r2SCAN+rVV10 predicts that the band of the C-C stretch of CH3 bonded to C (mixed with the rock of CH3 bonded to C; the lower in wavenumber of 2 such; 3 modes per cell) at the reacting site after the step O-H* + Hf(OEt)4 → O-Hf(OEt)3* + EtOH on α-cristobalite SiO2(101) with 4.9 single silanols per nm² (1.6 nm² cell) (remark: such values missed their lab check in r2SCAN+rVV10; the product may have lower forms) has an intensity-weighted average harmonic wavenumber of 922 cm-1 and a harmonic band position after H → D exchange of 758 cm-1.